DFT results

Formula & Symmetry & Functional & Remark & Result & lab value \\
\hline
orthorhombic FeCoB & Ima2 & r2SCAN meta-GGA & - & energy of formation -0.23 eV/atom & - \\
rhombohedral ordered In$_{0.5}$Ga$_{0.5}$Te(11$\bar{2}$0) & R3m & r²SCAN+rVV10 & - & surface energy 0.27 J/m2 & - \\
orthorhombic Ba$_3$Cu$_3$Sc$_3$InO$_{12}$ & I222 & r²SCAN+U & the magnetic order is undecided & largest atomic moment 0.62 μB; magnetisation 0.12 T; lead of parallel spins over the best other order 0.0 meV per magnetic atom & - \\
tetragonal AlRuO$_4$(100) & I4$_1$md & r2SCAN meta-GGA & - & surface energy 1.12 J/m2 & - \\
monoclinic PbCdBr$_4$ & P2/c & r²SCAN+rVV10 & - & energy of formation -1.01 eV/atom & - \\
hexagonal Al$_4$SiC$_4$ & - & r2SCAN meta-GGA & - & energy of formation -0.09 eV/atom & - \\
Ca4PbS5 & I4/m & the study of doping limits (r²SCAN+rVV10, against HSE06's band edges) & - & p-type doping limit above the valence-band top -0.78 eV; n-type doping limit below the conduction-band bottom 0.93 eV & - \\
hexagonal KC$_6$ & P6$_3$/mmc & r²SCAN+rVV10 & - & calculated band gap 0.00 eV & KC6 (phase not stated): band gap 0 eV (a metal, no gap) \\
hexagonal ZnMoN$_2$ & P6$_3$/mmc & r2SCAN meta-GGA & - & net moment 0.00 μB/atom & - \\
tetragonal CuMg$_2$InTe$_4$ & I$\bar{4}$2m & HSE06 hybrid DFT & - & calculated least direct gap 1.76 eV; calculated band gap with spin-orbit coupling 1.52 eV & - \\
orthorhombic BaAu$_2$O$_4$ & Cmmm & r2SCAN meta-GGA & - & net moment 0.00 μB/atom & - \\
orthorhombic Au$_2$AlGe$_3$As & Pmma & r2SCAN meta-GGA & - & net moment 0.00 μB/atom & - \\